{"compound": "Nb4V2Mo3", "space_group": "P-3m1", "system": "(10-10) surface, 3.9 Å film", "method": "HISS", "vacuum work function [eV]": 4.03}
{"compound": "PtGaSi", "space_group": "P4/nmm", "system": "(100) surface, 10.3 Å film", "method": "MVS", "vacuum work function [eV]": 4.74}
{"compound": "LaPt2ZnSi", "space_group": "P4/nmm", "system": "(100) surface, 6.3 Å film", "method": "vdW-DF2", "vacuum work function [eV]": 4.07}
{"compound": "Y2IrSi2", "system": "(100) film, about 13 Å thick (on the ordered crystal's own axes), with Sc for the outermost Y", "method": "HSE06", "vacuum work function [eV]": 3.89}
{"compound": "Sn₂Ag₄Ba₃", "space_group": "C2/m, monoclinic", "system": "(010) surface plane, 4.8 Å film", "method": "LDA", "vacuum work function [eV]": 2.44}
{"compound": "Sn₅In", "space_group": "Cmmm, orthorhombic", "system": "(010) surface plane, 21.6 Å film", "method": "r2SCAN", "vacuum work function [eV]": 4.26}
{"compound": "Ru2Co3Ni", "space_group": "P3m1", "system": "(11-20) surface, 5.2 Å film", "method": "PBEsol", "vacuum work function [eV]": 4.56}
{"compound": "Al₆Zn₂Ni", "space_group": "P6̄2m, hexagonal", "system": "(101̄0) surface plane, 6.0 Å film", "method": "r2SCAN+rVV10", "vacuum work function [eV]": 4.55}
{"compound": "Mo₄WNb", "space_group": "Cmm2, orthorhombic", "system": "(100) surface plane, 6.3 Å film", "method": "mBEEF", "vacuum work function [eV]": 3.80}
{"compound": "AlNiTh", "space_group": "P6̄2m, hexagonal", "system": "(101̄0) surface plane, 12.0 Å film", "method": "MGGAC", "vacuum work function [eV]": 2.91}
{"compound": "Ga₄Ba", "space_group": "I4/mmm, tetragonal", "system": "(100) surface plane, 13.6 Å film", "method": "HSEsol", "vacuum work function [eV]": 3.57}
{"compound": "MnMoTa₂", "space_group": "P4/mmm, tetragonal", "system": "(110) surface plane, 8.8 Å film", "method": "HSE06", "vacuum work function [eV]": 4.66}
{"compound": "InPd₂Zr", "space_group": "P4/mmm, tetragonal", "system": "(110) surface plane, 7.2 Å film", "method": "r2SCAN", "vacuum work function [eV]": 4.21}
{"compound": "CrCoP₂", "space_group": "Pmc2₁, orthorhombic", "system": "(010) surface plane, 11.5 Å film", "method": "PBEsol", "vacuum work function [eV]": 4.45}
{"compound": "TaPd", "space_group": "P4/nmm", "system": "(100) surface, 4.9 Å film", "method": "WC", "vacuum work function [eV]": 3.92}
{"compound": "RhHfAs", "space_group": "P6̄2m, hexagonal", "system": "(101̄0) surface plane, 5.7 Å film", "method": "HSE06", "vacuum work function [eV]": 3.78}
{"compound": "Pt2Pd3Cu", "space_group": "P4/mmm", "system": "(110) surface, 3.9 Å film", "method": "vdW-DF3-opt2", "vacuum work function [eV]": 5.59}
{"compound": "Y₂SbTe", "space_group": "P4/mmm, tetragonal", "system": "(110) surface plane, 18.3 Å film", "method": "HISS+SOC", "remark": "doubtful", "vacuum work function [eV]": 3.13}
{"compound": "NiSc₂La", "space_group": "P4/mmm, tetragonal", "system": "(110) surface plane, 11.4 Å film", "method": "HSE06", "vacuum work function [eV]": 3.18}
{"compound": "CoGe₂", "space_group": "C2/m, monoclinic", "system": "(100) surface plane, 14.4 Å film", "method": "HSE06", "vacuum work function [eV]": 4.60}
{"compound": "In₄PdLa", "space_group": "Cmcm, orthorhombic", "system": "(110) surface plane, 8.8 Å film", "method": "r2SCAN", "vacuum work function [eV]": 3.60}
{"compound": "AlAuTa₂", "space_group": "P4mm, tetragonal", "system": "(110) surface plane, 8.0 Å film", "method": "r2SCAN", "vacuum work function [eV]": 4.51}
{"compound": "CoPdGe2Si2", "space_group": "R3m", "system": "(11-20) surface, 4.0 Å film", "method": "vdW-DF-cx", "vacuum work function [eV]": 4.47}
{"compound": "ZrW2MoN2", "space_group": "P4mm", "system": "(110) surface, 6.4 Å film", "method": "rev-vdW-DF2", "vacuum work function [eV]": 4.12}